Calculated properties

Calculations on WCu5 (R32) (in the unit cell of WPt5) with DFT (LDA) (remark: doubtful: the cells may be in different spin or electronic states, so their differences needn't come from the stated change) yield a DOS near EF (about ±0.2 eV) of 0.960 states/eV per atom.

With HISS, we obtain for Ba2CaNbO6 (C2/m) a DOS near EF (about ±0.2 eV) of 0.611 states/eV per atom.